First-principles data

| crystal | symmetry | theory | thermal pressure slope ∂P$_{th}$/∂T along a at 300 K [MPa/K] | temperature derivative of thermal pressure in the b direction at 300 K [MPa/K] | c-axis thermal pressure coefficient at 300 K [MPa/K] |
|---|---|---|---|---|---|
| tungsten sulfoselenide (WSeS) | P$\bar{6}$m2 | r2SCAN+rVV10 | 1.8 | 1.8 | 0.58 |
| BaZn$_{2}$Sn$_{2}$ | P4/nmm | r²SCAN | 2.8 | 2.8 | 2.5 |
| palmierite-type barium orthovanadate | - | r²SCAN | 3.7 | 3.7 | 2.7 |
| Ta$_{3}$AlC$_{2}$ MAX phase | - | r²SCAN | 4.3 | 4.3 | 3.4 |